{"formula": "monoclinic CrCoFe6Pt2Ni6", "sg": "Cm, monoclinic", "xc": "r2SCAN", "remark": "doubtful", "formation enthalpy [eV per atom]": -0.01}
{"formula": "trigonal Cd2Hg2Se3Te", "sg": "P3m1, trigonal", "xc": "r2SCAN", "formation enthalpy [eV per atom]": -0.44}